Computed values

Formula, Case, Functional, Remark, ΔG at 25 °C [kJ mol⁻¹]
reaction of H2O with GeF(OH)2(GeH3) in water to give GeH4 and GeF(OH)3, "undissociated solutes at 1 mol L⁻¹ in pure water, no explicit solvent molecules", ωB97M-V/C-PCM//B3LYP-D4, checked against only a few measurements, -10.3